Relaxed structures from a DFT study of C on N's site at the threading edge (a-type) dislocation in AlN (P63mc)

They can include metastable forms and reference structures, such as a clean host or a free molecule. Learned potentials proposed many of the starting structures, and made any amorphous part.

The defect in the dipole's cell (Al340CN339, charge -1), relaxed in r2SCAN:
680
Lattice="26.4386 0 -0.0002 1.6211 26.9622 -0.0001 0 0 9.9566" pbc="T T T"
Al 23.573 21.834 0.012
Al 27.041 21.86 0.013
N 11.915 8.898 1.845
N 9.061 9.102 1.826
N 25.248 16.214 1.839
N 22.072 0.17 1.897
N 25.328 0.171 1.897
N 2.189 0.28 1.898
N 18.799 0.279 1.898
N 5.527 0.449 1.896
N 15.499 0.453 1.898
N 12.182 0.634 1.901
N 8.875 0.684 1.905
N 0.493 2.849 1.896
N 23.707 2.817 1.894
N 20.493 2.865 1.895
N 3.765 2.964 1.899
N 17.25 2.987 1.897
N 7.106 3.171 1.892
N 13.958 3.163 1.901
N 10.587 3.377 1.911
N 22.14 5.506 1.891
N 25.287 5.491 1.891
N 2 5.558 1.892
N 18.988 5.595 1.894
N 5.159 5.71 1.882
N 15.813 5.746 1.898
N 12.598 5.969 1.905
N 9.453 6.448 1.891
N 23.733 8.186 1.884
N 26.782 8.21 1.884
N 3.371 8.332 1.885
N 20.692 8.258 1.885
N 17.686 8.405 1.885
N 6.343 8.514 1.881
N 14.736 8.6 1.879
N 22.261 10.931 1.877
N 25.244 10.889 1.875
N 1.781 10.983 1.877
N 19.31 11.09 1.881
N 4.712 11.194 1.88
N 16.384 11.282 1.88
N 13.492 11.511 1.87
N 7.546 11.569 1.865
N 10.567 11.682 1.856
N 23.768 13.586 1.864
N 26.719 13.616 1.865
N 20.85 13.766 1.875
N 3.186 13.856 1.876
N 17.935 13.973 1.88
N 6.068 14.159 1.874
N 15.016 14.168 1.877
N 9.053 14.31 1.871
N 12.066 14.315 1.872
N 22.383 16.418 1.861
N 1.669 16.49 1.864
N 19.488 16.656 1.877
N 4.561 16.783 1.875
N 16.552 16.839 1.88
N 7.538 16.954 1.877
N 10.559 17.014 1.878
N 13.578 16.973 1.879
N 23.953 19.08 1.861
N 26.538 19.11 1.864
N 21.144 19.319 1.869
N 2.937 19.396 1.868
N 18.186 19.489 1.88
N 5.936 19.577 1.879
N 15.158 19.62 1.883
N 9.003 19.672 1.882
N 12.088 19.685 1.884
N 23.5 21.823 1.924
N 27.116 21.855 1.918
N 20.155 22.029 1.894
N 4.033 22.087 1.892
N 16.908 22.205 1.892
N 7.303 22.259 1.891
N 10.516 22.335 1.891
N 13.706 22.317 1.891
N 25.311 24.446 1.897
N 21.989 24.537 1.9
N 2.211 24.562 1.898
N 18.673 24.722 1.896
N 5.556 24.751 1.895
N 8.872 24.932 1.896
N 15.387 24.896 1.896
N 12.127 24.987 1.897
Al 25.257 20.632 2.297
Al 25.257 17.948 2.448
Al 2.415 21.135 2.442
Al 21.756 21.051 2.444
Al 22.09 1.97 2.475
Al 25.321 1.969 2.476
Al 2.144 2.07 2.478
Al 18.847 2.075 2.476
Al 5.449 2.22 2.485
Al 15.568 2.247 2.477
Al 12.237 2.445 2.476
Al 8.88 2.511 2.479
Al 0.439 4.643 2.481
Al 23.71 4.612 2.479
Al 20.543 4.661 2.479
Al 3.605 4.751 2.486
Al 17.361 4.782 2.479
Al 14.139 4.957 2.477
Al 10.814 5.205 2.473
Al 22.192 7.301 2.481
Al 25.265 7.285 2.482
Al 1.894 7.352 2.485
Al 19.14 7.392 2.483
Al 4.929 7.496 2.493
Al 16.128 7.539 2.483
Al 13.184 7.734 2.481
Al 7.953 7.781 2.492
Al 10.42 8.059 2.458
Al 23.743 9.975 2.48
Al 26.758 9.999 2.481
Al 3.308 10.125 2.483
Al 20.742 10.051 2.481
Al 17.785 10.206 2.481
Al 6.259 10.345 2.475
Al 14.857 10.398 2.478
Al 11.974 10.653 2.474
Al 9.087 10.788 2.472
Al 22.267 12.713 2.478
Al 25.252 12.666 2.476
Al 1.793 12.767 2.478
Al 19.335 12.888 2.478
Al 4.716 13.001 2.475
Al 16.415 13.084 2.478
Al 7.594 13.325 2.48
Al 13.499 13.29 2.478
Al 10.563 13.427 2.479
Al 23.769 15.35 2.471
Al 26.744 15.383 2.47
Al 20.872 15.559 2.473
Al 3.195 15.655 2.472
Al 17.967 15.775 2.477
Al 6.09 15.939 2.479
Al 15.029 15.958 2.478
Al 9.061 16.083 2.48
Al 12.06 16.087 2.48
Al 22.487 18.202 2.46
Al 1.591 18.282 2.464
Al 19.616 18.457 2.472
Al 4.479 18.575 2.473
Al 16.638 18.633 2.475
Al 7.489 18.738 2.476
Al 10.548 18.796 2.477
Al 13.608 18.757 2.477
Al 18.478 21.264 2.464
Al 5.71 21.351 2.465
Al 15.278 21.405 2.471
Al 8.927 21.455 2.472
Al 12.106 21.471 2.473
Al 23.631 23.61 2.463
Al 26.999 23.633 2.459
Al 20.289 23.811 2.467
Al 3.921 23.863 2.466
Al 7.247 24.045 2.47
Al 16.993 23.992 2.471
Al 10.509 24.126 2.473
Al 13.739 24.109 2.473
Al 22.036 26.335 2.472
Al 25.319 26.256 2.469
Al 2.175 26.355 2.471
Al 5.506 26.534 2.475
Al 18.735 26.513 2.473
Al 8.861 26.731 2.473
Al 15.428 26.694 2.473
Al 12.14 26.793 2.473
Al 6.627 4.811 2.583
N 10.471 8.026 4.321
N 11.979 10.636 4.348
N 9.099 10.766 4.327
N 23.761 15.316 4.345
N 26.762 15.349 4.346
N 25.262 17.884 4.304
N 22.477 18.157 4.338
N 1.6 18.251 4.345
N 22.09 1.991 4.384
N 25.324 1.993 4.384
N 2.15 2.101 4.386
N 18.847 2.096 4.385
N 5.465 2.267 4.389
N 15.569 2.271 4.387
N 8.878 2.546 4.4
N 12.237 2.472 4.395
N 23.71 4.622 4.38
N 0.44 4.656 4.38
N 20.546 4.67 4.381
N 3.617 4.772 4.381
N 17.369 4.791 4.382
N 6.765 4.933 4.356
N 14.153 4.965 4.385
N 10.832 5.208 4.393
N 1.893 7.347 4.374
N 22.194 7.297 4.374
N 25.265 7.283 4.374
N 19.147 7.383 4.373
N 4.918 7.484 4.37
N 16.149 7.521 4.371
N 7.923 7.699 4.369
N 13.223 7.704 4.363
N 20.737 10.034 4.369
N 23.742 9.963 4.368
N 26.764 9.986 4.368
N 3.319 10.108 4.368
N 17.78 10.185 4.37
N 6.271 10.314 4.373
N 14.855 10.374 4.368
N 25.256 12.647 4.359
N 1.812 12.743 4.362
N 22.256 12.69 4.362
N 19.322 12.863 4.367
N 4.738 12.976 4.369
N 16.403 13.06 4.369
N 7.614 13.303 4.357
N 13.491 13.272 4.363
N 10.564 13.411 4.353
N 20.86 15.53 4.36
N 3.213 15.63 4.362
N 17.956 15.752 4.369
N 6.106 15.92 4.364
N 15.021 15.941 4.369
N 9.067 16.072 4.364
N 12.057 16.075 4.365
N 19.617 18.434 4.367
N 4.483 18.559 4.366
N 16.637 18.622 4.373
N 7.492 18.733 4.371
N 10.548 18.794 4.372
N 13.607 18.752 4.373
N 25.265 20.701 4.396
N 2.426 21.142 4.381
N 21.76 21.05 4.388
N 18.483 21.271 4.384
N 5.712 21.365 4.382
N 15.28 21.413 4.382
N 8.927 21.468 4.38
N 12.106 21.48 4.38
N 23.64 23.645 4.387
N 26.999 23.682 4.383
N 20.288 23.836 4.384
N 3.927 23.898 4.383
N 16.99 24.014 4.384
N 7.253 24.074 4.384
N 10.511 24.147 4.383
N 13.738 24.129 4.384
N 25.321 26.288 4.387
N 2.181 26.39 4.386
N 22.036 26.361 4.387
N 18.732 26.54 4.386
N 5.514 26.573 4.386
N 15.424 26.721 4.388
N 8.866 26.764 4.39
N 12.14 26.818 4.389
Al 5.186 5.712 4.947
Al 12.627 5.975 4.947
Al 9.494 6.519 4.934
Al 9.082 9.055 4.942
Al 22.073 0.185 4.962
Al 25.329 0.189 4.962
Al 2.187 0.305 4.962
Al 18.802 0.296 4.962
Al 5.526 0.485 4.961
Al 15.501 0.475 4.963
Al 8.877 0.704 4.961
Al 12.184 0.656 4.961
Al 23.707 2.829 4.964
Al 0.491 2.865 4.963
Al 20.495 2.877 4.963
Al 3.762 2.987 4.958
Al 17.256 3.002 4.962
Al 7.106 3.233 4.951
Al 13.967 3.181 4.96
Al 10.595 3.397 4.958
Al 22.142 5.511 4.965
Al 25.286 5.497 4.965
Al 1.998 5.565 4.963
Al 18.996 5.598 4.962
Al 15.83 5.748 4.957
Al 23.733 8.184 4.968
Al 26.782 8.208 4.968
Al 3.372 8.326 4.97
Al 20.694 8.25 4.968
Al 17.692 8.391 4.967
Al 6.356 8.489 4.964
Al 14.749 8.578 4.967
Al 11.926 8.875 4.956
Al 22.258 10.92 4.969
Al 25.247 10.881 4.969
Al 1.792 10.973 4.97
Al 19.304 11.073 4.968
Al 4.727 11.176 4.967
Al 16.378 11.261 4.967
Al 7.572 11.538 4.965
Al 13.486 11.492 4.965
Al 10.566 11.658 4.962
Al 23.766 13.573 4.967
Al 26.73 13.604 4.968
Al 20.843 13.749 4.966
Al 3.201 13.84 4.965
Al 17.926 13.953 4.967
Al 6.089 14.137 4.967
Al 15.007 14.15 4.968
Al 9.06 14.297 4.965
Al 12.059 14.3 4.967
Al 25.252 16.197 4.96
Al 22.386 16.396 4.963
Al 1.67 16.476 4.962
Al 19.491 16.638 4.966
Al 4.567 16.768 4.967
Al 16.551 16.823 4.969
Al 7.54 16.945 4.968
Al 10.558 17.007 4.968
Al 13.575 16.961 4.97
Al 23.989 18.996 4.965
Al 26.491 19.059 4.956
Al 21.187 19.291 4.97
Al 2.903 19.38 4.972
Al 18.208 19.478 4.97
Al 5.92 19.573 4.97
Al 15.166 19.615 4.97
Al 8.997 19.673 4.969
Al 12.088 19.685 4.969
Al 23.546 21.83 4.96
Al 27.121 21.889 4.975
Al 20.177 22.04 4.965
Al 4.019 22.106 4.965
Al 16.918 22.215 4.965
Al 7.296 22.275 4.965
Al 10.514 22.347 4.965
Al 13.709 22.327 4.965
Al 22 24.548 4.964
Al 25.315 24.467 4.964
Al 2.207 24.584 4.964
Al 18.68 24.741 4.963
Al 5.552 24.778 4.963
Al 15.389 24.915 4.964
Al 8.873 24.953 4.963
Al 12.128 25.004 4.963
N 11.915 8.898 6.823
N 9.061 9.102 6.804
N 13.492 11.511 6.848
N 7.546 11.569 6.843
N 10.567 11.682 6.834
N 23.768 13.589 6.842
N 26.718 13.62 6.843
N 9.053 14.31 6.85
N 12.066 14.315 6.85
N 25.248 16.223 6.815
N 22.383 16.42 6.842
N 1.667 16.496 6.844
N 23.952 19.086 6.811
N 26.531 19.13 6.806
N 21.145 19.319 6.849
N 2.936 19.4 6.848
N 27.125 21.861 6.849
N 22.073 0.169 6.875
N 25.329 0.171 6.875
N 2.188 0.28 6.876
N 18.8 0.278 6.875
N 5.527 0.449 6.874
N 15.499 0.452 6.876
N 12.182 0.634 6.879
N 8.875 0.684 6.883
N 0.493 2.849 6.874
N 23.707 2.816 6.873
N 20.493 2.865 6.874
N 3.765 2.964 6.878
N 17.251 2.987 6.875
N 7.106 3.172 6.87
N 13.958 3.163 6.879
N 10.587 3.377 6.889
N 22.14 5.507 6.87
N 25.287 5.491 6.869
N 2 5.558 6.87
N 18.988 5.595 6.872
N 5.159 5.71 6.86
N 15.813 5.746 6.876
N 12.598 5.969 6.883
N 9.453 6.448 6.869
N 23.733 8.187 6.862
N 26.781 8.211 6.862
N 3.37 8.332 6.863
N 20.692 8.258 6.863
N 17.686 8.405 6.863
N 6.342 8.514 6.859
N 14.737 8.6 6.857
N 22.262 10.932 6.855
N 25.244 10.89 6.853
N 1.781 10.985 6.855
N 19.31 11.09 6.859
N 4.712 11.195 6.858
N 16.384 11.282 6.858
N 20.851 13.768 6.853
N 3.185 13.858 6.854
N 17.935 13.973 6.858
N 6.067 14.159 6.853
N 15.016 14.168 6.856
N 19.488 16.656 6.855
N 4.56 16.784 6.853
N 16.552 16.839 6.858
N 7.537 16.954 6.855
N 10.559 17.014 6.856
N 13.578 16.973 6.857
N 18.187 19.489 6.858
N 5.935 19.577 6.857
N 15.159 19.62 6.861
N 9.003 19.672 6.861
N 12.088 19.685 6.862
N 23.515 21.819 6.853
N 20.158 22.029 6.87
N 4.033 22.087 6.869
N 16.909 22.204 6.869
N 7.303 22.259 6.869
N 10.516 22.335 6.869
N 13.706 22.317 6.87
N 25.313 24.445 6.879
N 21.991 24.533 6.877
N 2.212 24.563 6.876
N 18.674 24.721 6.873
N 5.556 24.751 6.872
N 8.872 24.932 6.874
N 15.387 24.896 6.874
N 12.127 24.987 6.875
Al 10.42 8.059 7.436
Al 25.259 17.96 7.429
Al 22.491 18.207 7.444
Al 1.581 18.293 7.441
Al 25.255 20.647 7.375
Al 2.416 21.138 7.432
Al 21.76 21.052 7.426
Al 18.479 21.264 7.443
Al 5.711 21.351 7.445
Al 15.279 21.405 7.449
Al 23.635 23.601 7.443
Al 26.999 23.628 7.445
Al 20.289 23.81 7.446
Al 3.922 23.864 7.447
Al 7.247 24.045 7.449
Al 16.993 23.992 7.449
Al 22.09 1.97 7.454
Al 25.321 1.969 7.455
Al 2.144 2.07 7.457
Al 18.848 2.075 7.455
Al 5.449 2.22 7.463
Al 15.568 2.247 7.455
Al 12.237 2.445 7.454
Al 8.88 2.511 7.458
Al 0.439 4.643 7.459
Al 23.71 4.612 7.457
Al 20.543 4.661 7.457
Al 3.605 4.751 7.465
Al 17.362 4.782 7.457
Al 14.139 4.957 7.455
Al 10.814 5.205 7.451
Al 22.192 7.301 7.46
Al 25.265 7.285 7.46
Al 1.894 7.352 7.463
Al 19.14 7.392 7.461
Al 4.929 7.497 7.471
Al 16.128 7.539 7.462
Al 13.184 7.734 7.459
Al 7.953 7.782 7.471
Al 23.743 9.975 7.458
Al 26.758 10 7.459
Al 3.308 10.126 7.461
Al 20.743 10.051 7.459
Al 17.785 10.206 7.459
Al 6.259 10.345 7.453
Al 14.857 10.398 7.456
Al 11.974 10.653 7.453
Al 9.087 10.788 7.451
Al 22.267 12.714 7.456
Al 25.252 12.668 7.454
Al 1.792 12.769 7.456
Al 19.335 12.889 7.457
Al 4.715 13.002 7.453
Al 16.415 13.084 7.456
Al 7.593 13.326 7.459
Al 13.499 13.29 7.456
Al 10.563 13.427 7.458
Al 23.772 15.353 7.451
Al 26.742 15.387 7.451
Al 20.873 15.561 7.454
Al 3.193 15.658 7.452
Al 17.967 15.776 7.455
Al 6.089 15.94 7.457
Al 15.029 15.958 7.456
Al 9.06 16.083 7.458
Al 12.06 16.087 7.458
Al 19.617 18.456 7.453
Al 4.478 18.575 7.454
Al 16.638 18.633 7.454
Al 7.489 18.738 7.455
Al 10.548 18.796 7.455
Al 13.609 18.757 7.455
Al 8.927 21.455 7.45
Al 12.106 21.471 7.452
Al 10.509 24.126 7.451
Al 13.739 24.109 7.451
Al 22.038 26.333 7.451
Al 25.32 26.256 7.451
Al 2.175 26.355 7.453
Al 5.506 26.535 7.453
Al 18.735 26.512 7.452
Al 8.861 26.731 7.452
Al 15.429 26.694 7.451
Al 12.14 26.793 7.451
Al 6.627 4.811 7.561
N 6.766 4.933 9.334
N 4.918 7.484 9.348
N 16.149 7.521 9.349
N 7.923 7.699 9.347
N 13.223 7.704 9.341
N 10.471 8.026 9.299
N 20.737 10.034 9.347
N 23.742 9.962 9.346
N 26.764 9.986 9.346
N 3.319 10.107 9.346
N 17.781 10.185 9.349
N 14.856 10.375 9.346
N 11.98 10.636 9.326
N 9.099 10.766 9.305
N 25.256 12.645 9.338
N 1.812 12.741 9.34
N 22.256 12.689 9.34
N 19.323 12.865 9.346
N 4.738 12.976 9.347
N 16.404 13.06 9.348
N 7.613 13.304 9.335
N 13.491 13.272 9.341
N 10.564 13.411 9.331
N 23.761 15.312 9.324
N 26.764 15.344 9.325
N 20.864 15.535 9.339
N 3.213 15.63 9.341
N 17.958 15.752 9.347
N 6.106 15.92 9.343
N 15.021 15.941 9.347
N 9.067 16.072 9.342
N 12.057 16.076 9.343
N 25.268 17.87 9.283
N 22.495 18.172 9.32
N 1.598 18.253 9.321
N 19.621 18.435 9.346
N 4.484 18.559 9.345
N 7.492 18.733 9.349
N 22.09 1.991 9.363
N 25.324 1.992 9.363
N 2.15 2.1 9.364
N 18.846 2.098 9.363
N 5.466 2.267 9.367
N 15.569 2.271 9.365
N 8.878 2.546 9.379
N 12.236 2.472 9.373
N 23.71 4.622 9.358
N 0.44 4.656 9.359
N 20.546 4.67 9.359
N 3.617 4.771 9.36
N 17.369 4.791 9.36
N 14.153 4.965 9.363
N 10.832 5.208 9.371
N 1.893 7.347 9.352
N 22.194 7.297 9.352
N 25.265 7.282 9.352
N 19.147 7.383 9.351
N 6.271 10.314 9.351
N 16.639 18.622 9.352
N 10.548 18.794 9.351
N 13.607 18.752 9.352
N 2.429 21.149 9.366
N 21.747 21.063 9.367
N 18.48 21.272 9.363
N 5.713 21.366 9.361
N 15.279 21.413 9.36
N 8.928 21.468 9.358
N 12.106 21.48 9.358
N 23.623 23.655 9.366
N 27.006 23.682 9.366
N 20.282 23.84 9.363
N 3.93 23.899 9.362
N 16.989 24.015 9.363
N 7.253 24.075 9.363
N 10.511 24.147 9.362
N 13.737 24.129 9.363
N 25.32 26.288 9.366
N 2.182 26.389 9.366
N 22.032 26.365 9.365
N 18.73 26.542 9.364
N 5.515 26.573 9.364
N 15.424 26.721 9.366
N 8.866 26.764 9.368
N 12.14 26.818 9.368
C 25.287 20.737 9.452
Al 22.072 0.184 9.939
Al 25.33 0.187 9.939
Al 2.187 0.304 9.94
Al 18.801 0.297 9.94
Al 5.526 0.484 9.939
Al 15.501 0.476 9.941
Al 8.877 0.704 9.939
Al 12.184 0.656 9.94
Al 23.707 2.828 9.942
Al 0.491 2.865 9.941
Al 20.494 2.877 9.941
Al 3.762 2.987 9.936
Al 17.255 3.003 9.94
Al 7.106 3.233 9.93
Al 13.966 3.182 9.938
Al 10.595 3.397 9.937
Al 22.142 5.511 9.943
Al 25.286 5.497 9.943
Al 1.998 5.564 9.941
Al 18.996 5.598 9.94
Al 5.186 5.712 9.926
Al 15.83 5.748 9.936
Al 12.627 5.975 9.926
Al 9.494 6.519 9.912
Al 23.733 8.183 9.946
Al 26.782 8.208 9.947
Al 3.372 8.326 9.948
Al 20.694 8.25 9.946
Al 17.692 8.391 9.945
Al 6.356 8.489 9.942
Al 14.749 8.578 9.945
Al 11.926 8.875 9.934
Al 9.082 9.055 9.921
Al 22.257 10.92 9.947
Al 25.247 10.88 9.947
Al 1.792 10.972 9.948
Al 19.305 11.074 9.946
Al 4.726 11.176 9.945
Al 16.379 11.261 9.946
Al 7.572 11.539 9.943
Al 13.486 11.492 9.943
Al 10.566 11.658 9.94
Al 23.766 13.572 9.946
Al 26.731 13.601 9.946
Al 3.2 13.841 9.943
Al 20.845 13.752 9.944
Al 17.927 13.953 9.945
Al 6.088 14.138 9.945
Al 15.007 14.15 9.946
Al 9.06 14.297 9.943
Al 12.059 14.3 9.945
Al 25.253 16.192 9.938
Al 22.394 16.407 9.937
Al 1.669 16.479 9.936
Al 19.493 16.639 9.944
Al 4.566 16.769 9.945
Al 16.552 16.823 9.947
Al 7.54 16.945 9.947
Al 10.558 17.007 9.947
Al 13.575 16.961 9.948
Al 24.017 19.038 9.947
Al 26.49 19.071 9.949
Al 21.195 19.3 9.944
Al 2.901 19.385 9.944
Al 18.211 19.478 9.948
Al 5.919 19.574 9.947
Al 15.166 19.615 9.948
Al 8.997 19.673 9.947
Al 12.089 19.685 9.947
Al 20.176 22.042 9.941
Al 4.013 22.105 9.941
Al 16.917 22.216 9.943
Al 7.296 22.275 9.943
Al 10.514 22.347 9.944
Al 13.709 22.327 9.944
Al 25.313 24.459 9.934
Al 2.203 24.576 9.94
Al 21.997 24.55 9.94
Al 18.678 24.742 9.942
Al 5.551 24.777 9.941
Al 15.389 24.915 9.942
Al 8.873 24.953 9.941
Al 12.128 25.004 9.942
